Computed values

## CdZn5S6 (Cm)
HSE06 results
calculated widest gap near the Fermi level: 3.079 eV
calculated gap between filled and empty levels: 3.079 eV